Computed values

Cr2Hf2C3 [C2/m, monoclinic], (001) facet, d_slab = 4.8 Å by GGA-PBEsol -> net magnetic moment 0.2 μB/atom
Tb2O2Te [I4/mmm, tetragonal] by HSE06 hybrid DFT -> net magnetic moment 2.4 μB/atom